ωB97M-V/SMD//B3LYP-D4 with no outer waters predicts that the aqueous species Sb(C2H4NO2)(OH)5⁻ (octahedral, singlet, ligand bound by 1 amine N; ligand, in any protonation state: glycinate) has an intrinsic atomic orbital charge on Sb of 2.36 e, an intrinsic atomic orbital charge on the glycinate ligand of -0.61 e, a mean intrinsic atomic orbital charge per hydroxide ligand of -0.55 e and an intrinsic atomic orbital charge on the most positive H of 0.399 e.

rev-vdW-DF2 gives the band of the bend of SiH bonded to three Si (2 modes per cell) at the reacting site after the step SnH4(g) → SnH3* + H* (at neighbouring atoms of two dimers in one row (bare Si and bare Ge)) on clean Si(001)-(2×1) surface (slab model with a cell area of 2.4 nm²) (remark: the product may have lower forms) a harmonic wavenumber (intensity-weighted mean) of 582 cm-1.

PBEsol ΔSCF on r2SCAN+rVV10 geometries predicts that a surface Hf atom (bonded to 5 O, and to N of the adsorbate; 0.9 Å below the adsorbate-free surface's top heavy atom) beside intact adsorbed N2 on pristine (001) facet of m-HfO2 (at a coverage of 0.95/nm²) (remark: its lab check passed, but had no case like this; the surface is metastable, as it has a lower form; its calibration, in a metal, may not carry over; less sure for a transition metal in a compound) has a core-level Hf 4f7/2 binding energy (from the vacuum level of the adsorbate-free surface, calibrated to one measured line) of 21.88 eV.

HISS gives an O vacancy with 2 N in place of 2 O beside it near the interface of orthorhombic Hf0.5Zr0.5O2(100) on amorphous SiO2 (depth into orthorhombic Hf0.5Zr0.5O2 from interface 1: 0.3 Å) (remark: one site in one model; a metastable level in HSE06; the defect moves or rebonds away from this site; a nearby site is lower; a lower state of another sort isn't counted; includes a wider rearrangement of the stack; the same calculation in HSE06 missed its lab check) a transition level above valence band of orthorhombic Hf0.5Zr0.5O2 (+5/+4) of 3.06 eV.

PBE0-D3(BJ)/SMD//B3LYP-D4 gives the F⁻-mediated oxidation of the Si-Si linkage of cluster SiH(OH)2-SiH3 (silicon model) by H2O2 in H2O (3 additional explicit water molecules, 1 M preassociated etchant, stepwise oxidation) (remark: this method missed its lab check) a Gibbs energy barrier at 25 °C (largest rise from the reactants or any minimum reached first) of 58.8 kJ/mol and a log10 of the Eyring rate per bond in s⁻¹ (25 °C, 1 mol/L of preassociated etchant) of 2.5.

PBEsol predicts that the band of the bend of OH bonded to Si (mixed with the motion of the slab's own bonds; the 3rd highest in wavenumber of 3 such; 2 modes per cell) at the reacting site after the step O-H* + O-MoOCl3* → (O)2MoOCl2* + HCl (earlier: MoOCl4 binds at O-H and loses Cl as HCl) on a-SiO2 surface at a coverage of 4.1 OH/nm² (slab model with a cell area of 1.5 nm²) (remark: not checked against measurements; one small patch, and a learned potential made the glass; another conformer than in r2SCAN+rVV10; the product may have lower forms) has an infrared intensity (per cell, field normal to the surface) of 52 km/mol.

r2SCAN+rVV10 predicts that the ligand transfer F* + SOCl2 → Cl* + SOFCl, which hands Cl to a top Al atom (originally bonded to 5 F) on (01-12) surface of α-AlF3 at its pentacoordinate site (in-plane supercell area: 1.92 nm2) (remark: the ligand ends on another atom) has a Cl-Al distance in the product between the atoms that were meant to bond of 3.80 Å.

optB88-vdW//rev-vdW-DF2 gives the step BH3* + F* → BH2* + HF* on Mo(321) with a preadsorbed F coverage of 10.8 nm⁻² (periodic surface cell of 1.11 square nanometres) (remark: the same calculation in rev-vdW-DF2 missed its lab check on clean surfaces' barriers) a reverse activation barrier from the separately adsorbed products of 0.58 eV.

HSE06 gives Zr at the Ga position (Zr(Ga)) in GaP (gallium(III) phosphide) (charge -1, spin 1, about Td symmetry, nucleus: Ga with 4 P at 2.36 Å, 6.69 Å from the atom with the most spin, mean of 12 alike) a net spin on the atom (in its Voronoi cell) of 0.001 electrons.

ωB97M-V//r2SCAN+rVV10 predicts that the etch reaction SrF2(s) + HCOOH(g) → SrF(HCOO)(g) + HF(g) of SrF2 bulk in Fm-3m (remark: only r2SCAN+rVV10 has a lab check's verdict) has an overall reaction energy per atom removed of 4.19 eV.

PBEsol predicts that the [010] step on the (100) surface of cubic Co (cobalt metal) in Fm-3m, #225 (no reconstruction, monolayer-high, from the (501) vicinal surface with 8.7 Å wide terraces) (remark: the same calculation in r2SCAN+rVV10 missed its lab check) has a step formation energy per period of 409 meV and a step formation energy per length of 118.0 meV/Å.

B3LYP-D4/C-PCM gives the first transition state for Si-O bond cleavage by HF with H3O⁺ in the SiGe cluster model Si(GeH3)3-OH in water (3 further explicit waters, etchant at 1 mol/L, its parts already together, associative path; at this point: Si-F forms and H transfer) a Si-O distance (bond to the leaving group) of 1.842 Å, a magnitude of the imaginary frequency of 185 cm-1, a Si-F distance (forming bond) of 2.290 Å and an angle between the forming bond and the bond to the leaving group of 176 degrees.